Calculated properties

* bilayer of GaSe-type GaInS2 (S-In-Ga-S from the bottom) on SnSe2 in AbC CbbC stacking, sites labeled bottom to top, uppercase for anions and lowercase for cations, strained to the same lattice parameter: HSE06-D3(BJ) on r²SCAN+rVV10 geometries (remark: not checked against measurements; sensitive to the layer spacing, which this method didn't relax) energy relative to AbC AccA stacking 110.28 meV per unit cell
* AP-stacked heterobilayer of GaSe-structured InS over SnSe<sub>2</sub> with the AbC BaaB stacking sequence, sites labeled bottom to top, uppercase for anions and lowercase for cations, strained to the same lattice parameter: LDA (remark: not checked against measurements) energy relative to AbC AccA stacking 6.20 meV per unit cell, vdW gap d<sub>vdW</sub> (atomic plane to atomic plane) 2.836 Å, change in electrostatic potential from the bottom vacuum to the top vacuum -42.9 mV, rigid-layer shear mode frequency 16.1 cm-1, interlayer breathing mode of rigid layers 26.7 cm-1